Computed values

F⁻-mediated Si–N bond scission in aqueous solution at a Si(OH)-NH vertex of the Si₄(NH)₆ cage (silicon nitride cluster model, H on the other vertices), 3 further explicit waters, etchant at 1 mol/L, associative path | LC-ωPBE-D3(BJ)/SMD//B3LYP-D4 (remark: this method missed its lab check) | G_rel of the reactant complex (RC) at 25 °C, with the infinitely separated reactants set to zero 17.1 kJ mol⁻¹ | relative Gibbs energy of TS1 (Si-F formation, 25 °C, separated reactants taken as zero) 49.9 kJ mol⁻¹ | G_rel of the 1st intermediate (adduct, T = 25 °C, referenced to separated reactants) 36.5 kJ mol⁻¹ | Gibbs free energy change from the isolated reactants to the second transition state (hydrogen transfer) at 25 °C 50.4 kJ mol⁻¹ | ΔG(separated reactants → adduct Int2) at 25 °C 45.6 kJ mol⁻¹ | Gibbs free energy of TS3 (Si-N bond cleavage) relative to the separated reactants at 25 °C 52.7 kJ mol⁻¹
bare MgO(100) surface, reacted HF (split into F (on Mg) and H (on O)), coverage 0.71 per nm² | r²SCAN on r²SCAN+rVV10 geometries (remark: other products may be lower) | adsorption-induced vacuum level shift ΔE_vac (relative to the surface without adsorbate) 0.52 eV